{"formula": "Al3ZnIr2Ca2", "sg": "Cm, #8", "xc": "r2SCAN meta-GGA", "unscreened intraband plasma energy [eV]": 4.36, "minimum Drude plasma frequency over polarization directions [eV]": 1.82, "energy of the lowest-lying plasmon [eV]": 14.69, "localised surface plasmon Q factor (−ε1/ε2) for 633 nm light": 0.52, "solar absorptance αs (opaque) [%]": 40, "luminous transmittance of a 10 nm thick film [%]": 38}
{"formula": "CoMn2Ti3P6O24", "sg": "P1, #1", "xc": "r²SCAN+U", "B0 [GPa]": 129}
{"formula": "Al2Ir3Mn", "sg": "P4/mmm, #123", "xc": "r2SCAN meta-GGA", "manganese 3d density of states at the Fermi energy per eV per manganese atom": 0.21, "iridium 5d density of states at the Fermi energy per eV per iridium atom": 0.25, "aluminum 3p density of states at the Fermi energy per eV per aluminum atom": 0.073}
{"formula": "Ca2InAl", "sg": "P4/mmm", "xc": "r2SCAN meta-GGA", "calcium 3d density of states at the Fermi energy per eV per calcium atom": 0.34, "indium 5s density of states at the Fermi energy per eV per indium atom": 0.041, "indium 5p density of states at the Fermi energy per eV per indium atom": 0.43, "aluminum 3p density of states at the Fermi energy per eV per aluminum atom": 0.58}
{"formula": "Rh5Hf2Sb", "sg": "Pbam, #55", "xc": "r2SCAN meta-GGA", "intensity reflection coefficient at 450 nm [%]": 52, "intensity reflection coefficient at 550 nm [%]": 53, "intensity reflection coefficient at 633 nm [%]": 55, "intensity reflection coefficient at 650 nm [%]": 55}
{"formula": "Sr6Si2ON", "sg": "Fm-3m", "xc": "r²SCAN+rVV10", "CIE 1976 lightness": 60, "a* (CIELAB colour)": -3, "CIELAB b* (+ yellow, − blue)": -5, "chroma C*": 5}
{"formula": "Au2MgO4", "sg": "I4_1/a, #88", "xc": "r2SCAN meta-GGA", "theoretical density [g/cm^3]": 9.66}
{"formula": "PtIrCr2", "sg": "Pmm2, #25", "xc": "r2SCAN meta-GGA", "N(EF) [per eV per atom]": 0.69}